When an In atom (bonded to 6 O at 2.14 to 2.45 Å) in amorphous In-Ga oxide (In:Ga = 2:1) (defect-free, quenched sample 2) is calculated with r²SCAN with semicore states (remark: such values missed their lab check, which had only other elements; a learned potential made the glass; the sign means little, as η is near 1), the QCC C_Q for In-115 is -202 MHz.
We ran transition-state theory on rev-vdW-DF2//r²SCAN+rVV10 on the reaction Ga(CH3)2* + H* → GaCH3* + CH4(g) (elimination from an adsorbed fragment; the group's CH3 leaves with the other site's H) at two bonded surface atoms (Ga-H and N-Ga(CH3)2) on otherwise adsorbate-free GaN(10-10) surface (1.32 nm² cell) (remark: not checked against measurements) and found that its base-10 logarithm of the barrier-crossing rate constant in s⁻¹ at 700 °C is 2.5, its base-10 logarithm of the barrier-crossing rate constant in s⁻¹ at 900 °C is 4.4 and its base-10 logarithm of the barrier-crossing rate constant in s⁻¹ at 1100 °C is 5.7.
We ran ωB97M-V//r²SCAN+rVV10 on tricarbonyl(trimethylenemethane)ruthenium adsorbed on a full inhibitor layer of bis(dimethylamino)dimethylsilane (bound by SiMe2(NMe2)2 + H* → SiC4H12N* + C2H7N; 2.0 per nm²), less one molecule per cell, on a-TiO2 (4.1 OH/nm²) (1.46 nm² cell) (remark: not checked against measurements; one patch of a glass that a learned potential made) and found that its adsorption energy for molecular (undissociated) adsorption, negative if favorable is -0.87 eV.
We ran HSE06 on r²SCAN geometries on a Zn atom (bonded to 4 O and 1 H; to 4 O without the defect; 1.84 Å from the defect) at an O vacancy holding one H (charge -1; as H on metal; the missing O was bonded to 1 Ga and 3 Zn; nearest metals Zn at 1.8 Å, Zn at 1.9 Å, Zn at 2.0 Å, Ga at 3.0 Å and In at 3.3 Å) in InGaZnO4 with an amorphous structure (remark: such values missed their lab check; a learned potential made the glass; it may ionize in a larger cell; metals trap two of the electrons, and in HSE06 such forms are almost never as stable as charge +1) and found that its ⁶⁷Zn C_Q is 21.8 MHz.